Computed values

[r²SCAN + T-matrix and Boltzmann transport] zinc blende gallium(III) arsenide, B atom occupying an As lattice site (BAs), charge -2, no free-carrier scattering (remark: this method missed its lab check on dopants that give free carriers; the defect's scattering is probably a little low): threshold defect concentration (lowering the lattice thermal conductivity at 300 K by 10%) = 2.4e+19 cm⁻³, threshold defect concentration (lowering the lattice thermal conductivity at 300 K by 50%) = 4.5e+20 cm⁻³
[HSE06 (partly with r²SCAN force constants) + T-matrix and Boltzmann transport] 3C-carborundum (F-43m, No. 216), Au atom occupying a Si lattice site (AuSi), neutral, 3 unpaired electrons (remark: the same calculation in r2SCAN missed its lab check; leaves out scattering by the defect's spin or reorientation; from a small supercell, whose images affect the defect strongly): threshold defect concentration (lowering the lattice thermal conductivity at 300 K by 10%) = 2.4e+18 cm⁻³, threshold defect concentration (lowering the lattice thermal conductivity at 300 K by 50%) = 3.9e+19 cm⁻³
[HSE06 (partly with r²SCAN force constants) + T-matrix and Boltzmann transport] alpha-Al2O3 (R-3c), interstitial Fe, charge +2, no free-carrier scattering, averaged over directions (remark: the same calculation in r2SCAN missed its lab check on dopants that give free carriers; the defect's scattering is probably a little low): threshold defect concentration (lowering the lattice thermal conductivity at 300 K by 10%) = 3.9e+19 cm⁻³, threshold defect concentration (lowering the lattice thermal conductivity at 300 K by 50%) = 6.4e+20 cm⁻³
[HSE06 (partly with r²SCAN force constants) + T-matrix and Boltzmann transport] diamond (carbon), substitutional O atom (OC), charge +2, no free-carrier scattering (remark: the same calculation in r2SCAN missed its lab check on dopants that give free carriers; from a small supercell, whose images affect the defect strongly): threshold defect concentration (lowering the lattice thermal conductivity at 300 K by 10%) = 2.5e+18 cm⁻³, threshold defect concentration (lowering the lattice thermal conductivity at 300 K by 50%) = 3.9e+19 cm⁻³
[PBEsol (partly with r²SCAN force constants) + T-matrix and Boltzmann transport] cubic BAs (F-43m), Sb on As's site, neutral (remark: the same calculation in r2SCAN missed its lab check): threshold defect concentration (lowering the lattice thermal conductivity at 300 K by 10%) = 1.2e+18 cm⁻³, threshold defect concentration (lowering the lattice thermal conductivity at 300 K by 50%) = 1.3e+19 cm⁻³
[PBEsol (partly with r²SCAN force constants) + T-matrix and Boltzmann transport] alpha-gallium(III) nitride, Fe atom occupying a Ga lattice site (FeGa), neutral, 5 unpaired electrons, averaged over directions (remark: the same calculation in r2SCAN missed its lab check; leaves out scattering by the defect's spin or reorientation): threshold defect concentration (lowering the lattice thermal conductivity at 300 K by 10%) = 8.7e+19 cm⁻³
[HSE06 (partly with r²SCAN force constants) + T-matrix and Boltzmann transport] wurtzite AlN (P63mc), Mg on Al's site, charge -1, no free-carrier scattering, averaged over directions (remark: the same calculation in r2SCAN missed its lab check on dopants that give free carriers; the defect's scattering is probably a little low): threshold defect concentration (lowering the lattice thermal conductivity at 300 K by 10%) = 4.2e+19 cm⁻³, threshold defect concentration (lowering the lattice thermal conductivity at 300 K by 50%) = 6.6e+20 cm⁻³
[HSE06 (partly with r²SCAN force constants) + T-matrix and Boltzmann transport] zinc blende indium(III) arsenide, Si atom occupying an In lattice site (SiIn), charge +1, no free-carrier scattering (remark: the same calculation in r2SCAN missed its lab check on dopants that give free carriers; the defect's scattering is probably a little low): threshold defect concentration (lowering the lattice thermal conductivity at 300 K by 10%) = 2.2e+19 cm⁻³, threshold defect concentration (lowering the lattice thermal conductivity at 300 K by 50%) = 3.4e+20 cm⁻³
[r²SCAN + T-matrix and Boltzmann transport] ZnInGaO4 (IGZO) (R3m, No. 160), Au atom occupying a Zn lattice site (AuZn), ordered model, charge +1, no free-carrier scattering, averaged over directions (remark: this method missed its lab check on dopants that give free carriers; the defect's scattering is probably a little low; the real, disordered material conducts heat much less well): threshold defect concentration (lowering the lattice thermal conductivity at 300 K by 10%) = 1.7e+19 cm⁻³, threshold defect concentration (lowering the lattice thermal conductivity at 300 K by 50%) = 3.9e+20 cm⁻³
[HSE06 (partly with r²SCAN force constants) + T-matrix and Boltzmann transport] ZB indium(III) phosphide, N atom occupying a P lattice site (NP), neutral (remark: the same calculation in r2SCAN missed its lab check): threshold defect concentration (lowering the lattice thermal conductivity at 300 K by 10%) = 1.6e+19 cm⁻³, threshold defect concentration (lowering the lattice thermal conductivity at 300 K by 50%) = 2.4e+20 cm⁻³
[HSE06 (partly with r²SCAN force constants) + T-matrix and Boltzmann transport] BN (boron nitride) (F-43m, No. 216), interstitial Mg (Mg(i)), charge +2, no free-carrier scattering (remark: the same calculation in r2SCAN missed its lab check on dopants that give free carriers; the defect's scattering is probably a little low; from a small supercell, whose images affect the defect strongly): threshold defect concentration (lowering the lattice thermal conductivity at 300 K by 10%) = 2.7e+18 cm⁻³, threshold defect concentration (lowering the lattice thermal conductivity at 300 K by 50%) = 4.2e+19 cm⁻³
[PBEsol (partly with r²SCAN force constants) + T-matrix and Boltzmann transport] MgO (Fm-3m), Mn on Mg's site, neutral, 5 unpaired electrons (remark: the same calculation in r2SCAN missed its lab check; leaves out scattering by the defect's spin or reorientation): threshold defect concentration (lowering the lattice thermal conductivity at 300 K by 10%) = 5.6e+19 cm⁻³